{"compound": "Mn₅Sr₅O₁₃", "space_group": "No. 83", "system": "double counting: following, kelvin: 600", "method": "PBEsol+DMFT at 600 K", "magnetic-ion contribution to the states at the poorer edge of that gap [%]": 55}
{"compound": "MoFeBa₂O₆", "space_group": "No. 139", "system": "double counting: following, kelvin: 600", "method": "PBEsol+DMFT at 600 K", "magnetic-ion contribution to the states at the poorer edge of that gap [%]": 6}
{"compound": "Ni₄Li₃SbO₈", "space_group": "No. 12", "method": "PBEsol+DMFT at 600 K", "magnetic-ion contribution to the states at the poorer edge of that gap [%]": 0.0}
{"compound": "MnPSe3", "space_group": "R-3", "method": "PBEsol+DMFT at 600 K", "magnetic-ion contribution to the states at the poorer edge of that gap [%]": 7}
{"compound": "CoBaO₂", "space_group": "No. 152", "method": "PBEsol+DMFT at 600 K", "magnetic-ion contribution to the states at the poorer edge of that gap [%]": 36}
{"compound": "Sr2CoRuO6", "space_group": "C2/m", "system": "double counting: following, kelvin: 600", "method": "PBEsol+DMFT at 600 K", "magnetic-ion contribution to the states at the poorer edge of that gap [%]": 7}
{"compound": "VOBr₂", "space_group": "No. 44", "system": "double counting: following, kelvin: 600", "method": "PBEsol+DMFT at 600 K", "magnetic-ion contribution to the states at the poorer edge of that gap [%]": 76}
{"compound": "VMnCaTe₃", "space_group": "No. 187", "system": "double counting: following, kelvin: 600", "method": "PBEsol+DMFT at 600 K", "magnetic-ion contribution to the states at the poorer edge of that gap [%]": 38}